compound  space group  case  method  remark  quadrupole coupling eQVzz/h of ⁵⁵Mn [MHz]
diamond cubic Si  Fd-3m  interstitial Mn, charge 0, spin 3/2, about C3v symmetry, nucleus: Mn with 10 Si at 2.42 to 2.79 Å, part of the defect and with the most spin  r2SCAN on HSE06 geometries  not checked against measurements  21.1
monoclinic HfO2  -  manganese replacing hafnium (Mn_Hf), charge +1, spin 2, about C1 symmetry, nucleus: Mn with 6 O at 1.84 to 2.07 Å, part of the defect and with the most spin  PBEsol on HSE06 geometries  not checked against measurements; the ground state is unsure  9.66